DFT results

crystal & case & method & remark & result \\
\hline
amorphous indium gallium oxide with an atomic In:Ga ratio of 2:1 & O atom (bonded to 3 In and 1 Ga; 3.05 Å from the defect) at an O vacancy holding one H (charge +1; as H on metal; the missing O was bonded to 2 In and 1 Ga; nearest metals In at 1.9 Å, In at 2.1 Å, Ga at 2.6 Å, Ga at 3.1 Å and Ga at 3.3 Å) & HSE06 on r2SCAN geometries & such values missed their lab check; a learned potential made the glass & ¹⁷O quadrupole coupling C_Q (eQV_zz/h) -2.40 MHz \\
amorphous InGaZnO_x (In/Ga/Zn molar ratio 1/1/4) & O atom (bonded to 1 In, 1 Ga and 2 Zn at 1.84 to 2.11 Å), pristine structure from quench run 4 & r2SCAN with semicore states & such values missed their lab check; a learned potential made the glass & ¹⁷O quadrupole coupling C_Q (eQV_zz/h) -1.60 MHz \\
amorphous InGaZnO_x (In/Ga/Zn molar ratio 4/2/3) & O atom (neighbours Ga at 1.81 Å (which has 4 O), Zn at 2.03 Å (4 O), In at 2.04 Å (6 O); 2.33 Å from the defect) at interstitial H (charge -1; as H on metal; nearest metals Zn at 1.6 Å, Zn at 2.0 Å, Ga at 2.5 Å, In at 3.2 Å and In at 3.2 Å) & HSE06 on r2SCAN geometries & such values missed their lab check; a learned potential made the glass; usually not the lowest form at this charge & ¹⁷O quadrupole coupling C_Q (eQV_zz/h) -3.77 MHz; quadrupolar asymmetry parameter ηQ 0.79 \\
a-InGaZnO4 at a low density of 5.24 g/cm³ & O atom (bonded to 1 In, 1 Ga and 1 Zn; 3.26 Å from the defect) at an O vacancy (charge +2; the missing O was bonded to 1 In, 1 Ga and 1 Zn; nearest metals Ga at 2.1 Å, In at 2.4 Å, Zn at 2.4 Å, Zn at 2.8 Å and In at 3.2 Å) & LAK on r2SCAN geometries & such values missed their lab check; a learned potential made the glass & ¹⁷O quadrupole coupling C_Q (eQV_zz/h) 2.65 MHz \\
amorphous InGaZnO_x (In/Ga/Zn molar ratio 10/1/1) & O atom (bonded to 4 In; to 3 In without the defect; 2.54 Å from the defect) at an O vacancy holding two H (charge 0; as two H on metals; the missing O was bonded to 3 In and 1 Zn; nearest metals In at 2.1 Å, In at 2.2 Å, Zn at 2.3 Å, In at 3.1 Å and In at 3.2 Å) & HSE06 on r2SCAN geometries & such values missed their lab check; a learned potential made the glass; the sign means little, as η is near 1 & ¹⁷O quadrupole coupling C_Q (eQV_zz/h) 1.65 MHz \\
amorphous indium gallium oxide with an atomic In:Ga ratio of 1:2 & O atom (bonded to 3 Ga; 3.10 Å from the defect) at an O vacancy (charge +2; the missing O was bonded to 1 In and 2 Ga; nearest metals Ga at 1.7 Å, Ga at 1.9 Å, In at 2.2 Å, In at 3.2 Å and Ga at 3.5 Å) & HSE06 on r2SCAN geometries & such values missed their lab check; a learned potential made the glass & ¹⁷O quadrupole coupling C_Q (eQV_zz/h) 6.03 MHz \\
amorphous indium zinc oxide with an atomic In:Zn ratio of 1:1 & O atom (bonded to 1 In and 3 Zn at 1.95 to 2.14 Å), pristine structure from quench run 2 & HSE06 on r2SCAN geometries & such values missed their lab check; a learned potential made the glass & ¹⁷O quadrupole coupling C_Q (eQV_zz/h) -1.81 MHz \\
amorphous Ga-Zn oxide (Ga:Zn = 1:1) & O atom (bonded to 1 Ga and 2 Zn; 3.68 Å from the defect) at an O vacancy (charge +2; the missing O was bonded to 1 Ga and 2 Zn; nearest metals Ga at 1.8 Å, Zn at 2.1 Å, Zn at 2.2 Å, Ga at 3.2 Å and Zn at 3.5 Å) & r2SCAN & such values missed their lab check; a learned potential made the glass & ¹⁷O quadrupole coupling C_Q (eQV_zz/h) 4.29 MHz; quadrupolar asymmetry parameter ηQ 0.33 \\
amorphous InGaZnO_x (In/Ga/Zn molar ratio 1/3/2) & O atom (bonded to 2 Ga and 1 Zn; 2.93 Å from the defect) at interstitial H (charge -1; as H on metal; nearest metals Ga at 1.6 Å, Ga at 2.5 Å, Zn at 2.8 Å, Zn at 2.9 Å and Zn at 3.4 Å) & LAK on r2SCAN geometries & such values missed their lab check; a learned potential made the glass; usually not the lowest form at this charge; includes a lasting rearrangement of the glass & ¹⁷O quadrupole coupling C_Q (eQV_zz/h) 5.66 MHz \\
amorphous Ga2O3 (a-Ga2O3) & O atom (bonded to 3 Ga at 1.85 to 1.98 Å) (the higher in coupling of 2 such), pristine structure from quench run 3 & r2SCAN with semicore states & such values missed their lab check; a learned potential made the glass & ¹⁷O quadrupole coupling C_Q (eQV_zz/h) 3.87 MHz \\
amorphous gallium zinc oxide with an atomic Ga:Zn ratio of 1:2 & O atom (bonded to 1 Ga and 3 Zn at 1.84 to 2.30 Å), pristine structure from quench run 2 & r2SCAN & such values missed their lab check; a learned potential made the glass & ¹⁷O quadrupole coupling C_Q (eQV_zz/h) -2.63 MHz; quadrupolar asymmetry parameter ηQ 0.61 \\
amorphous In-Ga-Zn oxide (In:Ga:Zn = 1:1:2) & O atom (bonded to 1 In, 1 Ga and 2 Zn; 3.79 Å from the defect) at an O vacancy (charge +2; the missing O was bonded to 2 In and 2 Zn; nearest metals Zn at 2.0 Å, In at 2.4 Å, In at 2.4 Å, Zn at 3.0 Å and Ga at 3.4 Å) & r2SCAN & such values missed their lab check; a learned potential made the glass; includes a lasting rearrangement of the glass; the sign means little, as η is near 1 & ¹⁷O quadrupole coupling C_Q (eQV_zz/h) 3.68 MHz; quadrupolar asymmetry parameter ηQ 0.93 \\
amorphous In-Ga-Zn oxide (In:Ga:Zn = 1:4:1) & O atom (bonded to 3 Ga; 3.65 Å from the defect) at interstitial H (charge -1; as a hydroxyl; nearest metals Ga at 2.4 Å, Ga at 2.4 Å, Ga at 2.4 Å, Ga at 2.5 Å and Ga at 2.8 Å) & r2SCAN & such values missed their lab check; a learned potential made the glass; it may ionize in a larger cell; metals trap two of the electrons, and in HSE06 such forms are almost never as stable as charge +1 & ¹⁷O quadrupole coupling C_Q (eQV_zz/h) 3.69 MHz; quadrupolar asymmetry parameter ηQ 0.43 \\
amorphous InGaZnO_x (In/Ga/Zn molar ratio 2/1/3) & O atom (bonded to 1 In and 3 Zn; 3.30 Å from the defect) at an O vacancy holding two H (charge 0; as two H on metals; the missing O was bonded to 1 In and 2 Zn; nearest metals Zn at 2.2 Å, In at 2.2 Å, Zn at 2.4 Å, In at 2.9 Å and Zn at 3.2 Å) & r2SCAN & such values missed their lab check; a learned potential made the glass & ¹⁷O quadrupole coupling C_Q (eQV_zz/h) 3.05 MHz; quadrupolar asymmetry parameter ηQ 0.39 \\
amorphous InGaZnO_x (In/Ga/Zn molar ratio 5/1/6) & O atom (bonded to 2 In and 2 Zn at 2.10 to 2.24 Å), pristine structure from quench run 2 & HSE06 on r2SCAN geometries & such values missed their lab check; a learned potential made the glass & ¹⁷O quadrupole coupling C_Q (eQV_zz/h) 2.17 MHz \\
amorphous In-Ga-Zn oxide (In:Ga:Zn = 1:3:6) & O atom (bonded to 2 In, 1 Ga and 1 Zn; 2.82 Å from the defect) at interstitial H (charge -1; as a hydroxyl; nearest metals Zn at 2.4 Å, Zn at 2.7 Å, In at 2.7 Å, In at 2.7 Å and In at 2.8 Å) & LAK on r2SCAN geometries & such values missed their lab check; a learned potential made the glass; metals trap two of the electrons, and in HSE06 such forms are almost never as stable as charge +1; includes a lasting rearrangement of the glass & ¹⁷O quadrupole coupling C_Q (eQV_zz/h) -2.06 MHz \\